First-principles data

monoclinic ordered Sn₀.₅Ge₀.₅Se₂ (No. 7), neutral Se vacancy defect (VSe) (site 3 of 4), vs. pure elements, 36 atoms/cell / DFT-r2SCAN / defect formation enthalpy ΔHf: 1.28 eV
TaPd2, (001) film, about 12 Å thick, with Ag for the outermost Pd / DFT-PBEsol / average nearest-neighbor distance: 2.751 Å / thickness between the outermost atoms: 11.55 Å / nearest-neighbor distance between a substituted site and the rest of the film: 2.866 Å
tetragonal CN₂Ti₆ (No. 136) / DFT-HSE06 / calculated electronic band gap: 0.00 eV
orthorhombic AlHNaP (No. 36) / DFT-r2SCAN / hole conductivity effective mass (directional harmonic mean): 0.813 mₑ
tetragonal Ni₈Ti (100) (No. 139), 7.4 Å thin film / DFT-r2SCAN / magnetic moment per atom: 0.50 Bohr magnetons per atom
orthorhombic SnTi₃ (110), 15.0 Å thin film / DFT (LDA) / workfunction: 4.40 eV
tetragonal PbPd₂Sc₂ (No. 127), neutral interstitial N atom (Nᵢ), vs. pure elements, 30 atoms/cell / DFT-r2SCAN (remark: doubtful) / defect formation enthalpy ΔHf: -0.79 eV
monoclinic O₅VW (No. 15) / PBEsol+DMFT / maximum long-time d-shell magnetic moment in the paramagnetic phase: 0.269 μ_B / largest unscreened (instantaneous) d-shell local moment: 1.525 μ_B / quasi-particle mass in units of the bare band mass: 1.190
FeCo7Ni2 (P3m1), Ru substituting for Co (site 2 of 7), 3.57% Ru / DFT-r2SCAN / mean density of states in a window of roughly ±0.4 eV centred on EF: 0.757 states/eV per atom / spin polarization near EF: -65.36 % / total spin magnetic moment of the cell: 66.32 μ_B / largest local spin magnetic moment μ_spin: 2.865 μ_B
tetragonal Ga₃Nb₄V (101) (No. 140), 11.1 Å thin film / HISS (remark: doubtful: it includes the strain energy of another functional's geometry) / surface energy σ: 2.56 J/m2
tetragonal Sb₃Y₂Zr (No. 139) / MACE-MPA-0 (machine-learned potential) / formation enthalpy: -0.94 eV atom⁻¹
monoclinic As₃In₇Sb₄ (No. 12), Hg-for-In substitution (HgIn) (next to 1 As and 5 Sb), site fraction 1/21 / DFT-r2SCAN / mean density of states in a window of roughly ±0.4 eV centred on EF: 0.486 states/eV per atom